bare Ge(100) slab with buckled Ge–Ge dimers in p(2×2) periodicity, reaction Si3H8 → SiH2(SiH3)* + SiH3*, slab cell with a surface area of 1.28 nm² by r²SCAN+rVV10 → Si-Ge distance at the transition state (a bond that the reaction forms, shorter of two) 2.65 Å, Si-Ge distance at the transition state (a bond that the reaction forms, longer of two) 2.77 Å, Si-Si distance at the transition state, for a bond that the reaction breaks 2.50 Å, lower bound on the magnitude of the imaginary vibrational frequency at the transition state 198 1/cm